Computed values

otherwise H-covered Si(110), reaction CH3* + H* → CH4(g) (recombinative desorption) at two top atoms that surface each other across a trough (Si-CH3 and Si-H), 1.25 nm² cell | transition-state theory on rev-vdW-DF2//r2SCAN+rVV10 (remark: r2SCAN+rVV10 missed its lab check on barriers) | log10 of the rate coefficient in s⁻¹ for crossing the barrier from the path's starting point at 400 °C -6.9 | log10 of the rate coefficient in s⁻¹ for crossing the barrier from the path's starting point at 600 °C -2.2 | log10 of the rate coefficient in s⁻¹ for crossing the barrier from the path's starting point at 800 °C 0.7 | log10 of the rate coefficient in s⁻¹ for crossing the barrier from the path's starting point at 1000 °C 2.7